First-principles data

We ran rev-vdW-DF2//r2SCAN+rVV10 on the reaction O-H* + O-Ta(OEt)4* → (O)2Ta(OEt)3* + EtOH (later ligand exchange; following O-H* + Ta(OEt)5 → O-Ta(OEt)4* + EtOH; the grafted Ta is bonded to one O and one OH of the surface) on a-SiO<sub>2</sub> at a surface coverage of 4.1 OH/nm² (simulation cell of area 1.45 nm²) (remark: r2SCAN+rVV10 missed its lab check on barriers; one patch of a glass that a learned potential made) and found that its energy barrier is 0.34 eV, its reverse energy barrier from the product state before desorption is 0.50 eV and its overall energy barrier including desorption (largest rise from any state to a subsequent one) is 0.88 eV.